Compound	Space group	Method	Reflectivity (450 nm) [%]	Reflectivity (550 nm) [%]	Reflectivity (633 nm) [%]	Reflectivity (650 nm) [%]
Bi$_{2}$Pd$_{4}$Sr$_{3}$	C2/m	r²SCAN+rVV10	41	48	52	52